Simulation summary

Q: What does r2SCAN meta-GGA give for Pd2Au (P-3m1)?
A: The computed band gap is 0.00 eV.

Task: estimate the DFT (PBE) result for AlScB2N4 (P3m1) ((1,1) superlattice) (remark: doubtful: it includes the strain energy of another functional's geometry).
Answer: energy of formation -0.98 eV/atom